Calculated properties

initially bare Si(100), with buckled dimers (p(2×2)), then modified (added Br: 3.4 per nm²), recoil ejection of Br from the surface, kick along the outward normal to the Br atom, which has 1 Br-Si bond to the surface and is outermost, 1.18 nm² cell at 0 K | RPBE on r²SCAN geometries (remark: the same calculation in r2SCAN missed its lab check on differences between elements' cohesive energies) | neutral Br removal energy at frozen geometry 3.25 eV
m-HfO₂(1̄11) bearing 2.3 nm⁻² terminal and 2.3 nm⁻² bridging OH, then dosed with 6.1 nm⁻² HCl, recoil ejection of HCl from the surface, HCl kicked as a whole along the outward surface normal, no covalent bonds to the surface, Cl outermost, 1.31 nm² cell, 0 K | HSE06 on r²SCAN geometries (remark: not checked against measurements) | unrelaxed removal energy of neutral HCl (all atoms fixed) 0.27 eV